crystal	symmetry	method	result
Cs2BaCd2Te4	P-1	DFT (PBEsol)	calculated widest gap near the Fermi level 1.422 eV; calculated gap between filled and empty levels 1.422 eV
AlCu7	No. 166	DFT (LDA)	density of states within about 0.2 eV of the Fermi level 0.300 states/eV per atom